Simulation summary

Compound; Theory; Remark; Common logarithm of the equilibrium binding constant at 25 °C
stepwise complex formation equilibrium [AlF3(H2O)3] + F⁻ ⇌ [AlF4(H2O)2]⁻ + H2O in aqueous medium; PBE0-D3(BJ)/SMD//B3LYP-D4 with 12 explicit outer waters; "the same calculation in ωB97M-V/SMD missed its lab check; the method's mean absolute error on like measurements is 2.2 log units"; 2.6
[Zn(NH3)2(H2O)4]^2+ + NH3 <=> [Zn(NH3)3(H2O)3]^2+ + H2O (aqueous); ωB97M-V/SMD//B3LYP-D4 with 12 explicit outer waters plus a DLPNO-CCSD(T) correction found without them; "the same calculation in ωB97M-V/SMD missed its lab check; the method's mean absolute error on like measurements is 2.3 log units"; 3.0